Calculated properties

formula, system, functional, remark, transition level above valence band of amorphous Si3N4 (+2/+1) [eV], transition level above valence band of amorphous Si3N4 (+1/0) [eV]
O vacancy near the interface of SiO2 on Si3N4 (model 2), "0.6 Å into the amorphous SiO2 from interface 1, at a site bonded to 2 Si", TASK, one site in one model; a metastable level in HSE06; the same calculation in HSE06 missed its lab check, 0.33, 0.49